First-principles data

At the r2SCAN level, interstitial Cr (Cr_i) diffusion in c-In2O3 (path: the lowest for long-range travel, charge +3) (remark: depends on the cell's size; a rival form or path lies close; the supercell may bias an open shell's anisotropy; not checked against measurements) shows an activation energy for migration under hydrostatic strain, volume change -1.5% of 1.743 eV, an activation energy for migration under hydrostatic strain, volume change +1.5% of 1.577 eV, a lowest migration barrier over all orientations under -2% biaxial strain in the (001) plane of 1.470 eV, a lowest migration barrier over all orientations under +2% biaxial strain in the (001) plane of 1.139 eV, a migration energy at -1% strain under uniaxial stress along [110], most favorable orientation of 1.544 eV and a migration energy at +1% strain under uniaxial stress along [110], most favorable orientation of 1.555 eV.
At the r2SCAN level, ZnTe (space group F-43m) doped with 2.8×10²⁰ cm⁻³ Sb occupying 1.56% of the Te sublattice (ordered neutral dopants, r2SCAN+rVV10 lattice parameters of the pristine host, spin-orbit coupling neglected) (remark: not checked against measurements) shows a doping-induced shift of the lowest sublevel of the split valence band edge of -0.242 eV, a spectral weight in the lowest-energy level arising from valence band edge splitting of 19 %, a doping-induced shift of the second-lowest VBM-derived level of 0.111 eV and a Bloch spectral weight of the second level of the split VBM in order of increasing energy of 80 %.
At the HSE06 on r²SCAN geometries level, an O atom (bonded to 2 In and 2 Zn; 3.75 Å from the defect) at an O vacancy with one H 2.2 Å away (charge -1; as H on metal; the missing O was bonded to 2 In and 1 Zn; the metals nearest to the vacant site are Zn at 1.7 Å, In at 1.7 Å, In at 1.9 Å, Zn at 3.1 Å and Zn at 3.5 Å) in amorphous In-Zn mixed oxide with a molar In-to-Zn ratio of 1:1 (remark: such values missed their lab check; a learned potential made the glass; it may ionize in a larger cell; metals trap two of the electrons, and in HSE06 such forms are almost never as stable as charge +1) shows an oxygen-17 quadrupolar coupling C_Q of -2.47 MHz.
According to HSE06 ΔSCF on r²SCAN geometries, an O atom (neighbours Ga at 1.80 Å (which has 4 O), In at 2.08 Å (5 O), In at 2.11 Å (6 O)) in amorphous In-Ga-Zn oxide (In:Ga:Zn = 4:1:1) (defect-free, quenched sample 5) (remark: not checked against measurements; a learned potential made the glass) has an O 1s core-level shift (CLS) from the mean O binding energy in the pristine film of 0.27 eV.
At the HSE06+D3(BJ)//r²SCAN+rVV10 level, monolayer WSe2 under 1.5% of biaxial tension (remark: a thin slab's edges, which may be those of its other face) shows a valence band maximum relative to the vacuum level of -5.54 eV and a conduction band minimum relative to the vacuum level of -3.71 eV.
According to PBEsol ΔSCF on r²SCAN+rVV10 geometries, a surface O atom (bonded to 3 Zr, and to Hf of the adsorbate; 1.0 Å below the adsorbate-free surface's top heavy atom) beside intact adsorbed Hf(OMe)4 on surface-hydroxylated m-ZrO2(-111) (4.5 OH_br/nm²) (θ = 0.75 nm⁻²) (remark: its lab check passed, but had no case like this; a bond of the surface opens) has an O 1s core-level binding energy (CLBE, from the surface's pre-adsorption vacuum level, aligned to one measured peak) of 534.95 eV and an O 1s BE shift from the substrate signal of 0.12 eV.
According to r²SCAN+rVV10, the reaction Ge-Se + HF → Ge-F + H-Se of one molecule with one Ge-Se bond in vitreous GeSe (at the saddle point for breaking one 2.55 Å bond between the attacked Ge (bonded to 2 Se) and the leaving Se (bonded to 2 Ge, bond angle 107°), selected for its low transition state) (remark: a learned potential made the glass; the attacked bond doesn't fully break) has a Bader effective charge of the Ge being attacked of 0.88 e, a net atomic charge of the leaving Se from Bader analysis of -0.50 e, a net atomic charge of the molecule's F from Bader analysis of -0.76 e and a Bader charge q(H) of the transferred atom of 0.38 e.
According to PBEsol at r²SCAN's lattice, a defect pair of a N-on-O substitution and a C-on-O substitution (NO–CO) in ferroelectric orthorhombic HfO2 (charge +3, at a 3-fold site of O, C1 symmetry, local vibrational mode: the highest of 2, shared by the defect's C and N) (remark: its lab check passed, but had no case like this; the structure may be metastable in r2SCAN) has a harmonic frequency of 1521 cm⁻¹.
According to harmonic transition-state theory on optB88-vdW//rev-vdW-DF2, the reaction H2O* → OH* + H* on Ru(0001) precovered with 1.3 dmpd per nm² (1.59 nm² cell, dmpd: 2,4-dimethylpentadienyl) (remark: the same calculation in rev-vdW-DF2 missed its lab check on clean surfaces' barriers) has a base-10 logarithm of the forward reaction rate constant in s⁻¹ at 200 °C of 6.7, a base-10 logarithm of the forward reaction rate constant in s⁻¹ at 300 °C of 7.6, a base-10 logarithm of the forward reaction rate constant in s⁻¹ at 400 °C of 8.3 and a log10 kb (s⁻¹ per site, unit coverages) at 300 °C of 3.7.
According to PBEsol, GaN in the flat-layer P6_3/mmc-type hexagonal structure (planarity imposed), with Zn on 16.7% and Ge on 16.7% of cation sites (relaxed lattice parameters and positions (zero stress), one Ga32Zn8Ge8N48 SQS, no configurational averaging) (remark: not checked against measurements) has an a-axis length of 3.311 angstrom and a unit-cell edge c of 4.720 angstrom.
According to r²SCAN + T-matrix and Boltzmann transport, an Al-on-Zn substitution (AlZn) in sphalerite TeZn (1×10²⁰ cm⁻³ of defects in the +1 charge state, neglecting phonon-carrier scattering) (remark: this method missed its lab check on dopants that give free carriers) has a lattice thermal conductivity κL at 300 K in the mass-only approximation for defect scattering of 17.2 W/(m K).
According to DD-PBE0 on HSE06 geometries, a defect pair of a Ge-on-Y substitution and a Ge-on-Y substitution (GeY–GeY) in cubic O3Y2 (charge -1, spin 1/2, on the Y site with 6 O at a mean 2.28 Å and the Y site with 6 O at a mean 2.28 Å, about C1 symmetry, nucleus: O with 3 Y at 2.17 to 2.21 Å, 2.75 Å from the atom with the most spin) (remark: this charge is never the stable one) has a ¹⁷O isotropic hyperfine coupling constant of -15.9 MHz, an electron–nuclear dipolar coupling constant T for ¹⁷O (A∥ = A_iso + 2T) of -4.60 MHz, a ¹⁷O nuclear quadrupole coupling e²Qq/h of 0.90 MHz and an atomic spin population (Voronoi partitioning) of 0.033 electrons.
At the r²SCAN+rVV10 level, HfO2 in the tetragonal P42/nmc phase with 6.25% yttrium and 6.25% vanadium substitution on the cation sublattice (relaxed lattice parameters and positions (zero stress), one Hf28Y2V2O64 SQS, no configurational averaging) (remark: this method missed its lab check; the tetragonal cell is distorted, and is tetragonal only on average) shows an energy above the polar orthorhombic phase (Pca2_1) of -10.8 meV per formula unit.
At the ωB97M-V//ωB97X-D3(BJ) level, gaseous Co(acac)(CO)⁺ (cation of: (acetylacetonato)(carbonyl)cobalt) shows a ground state multiplicity M of 4.
According to HSE06, a regular O atom (as a self-trapping site) near the interface of amorphous HfO2 on amorphous SiO2 (4.6 Å into the amorphous HfO2 from interface 2, at a site bonded to 2 Hf) (remark: one site in one model; a metastable level; the glass itself may hold the carrier; this method missed its lab check) has an optical (vertical) transition level ε_opt(+1→0) with respect to the valence band maximum of amorphous HfO2 of 2.06 eV, a reorganization energy in the final charge state, q = +1 → 0 of 1.64 eV and a ΔQ (+1/0) of 5.3 amu^½ Å.
According to optB86b-vdW, AA-stacked bilayer 1T-CdI2 (bottom-up stacking notation, uppercase anions) (remark: not checked against measurements) has an interlayer shear mode of rigid layers of 12.0 cm⁻¹ and an interlayer breathing mode of rigid layers of 22.4 cm⁻¹.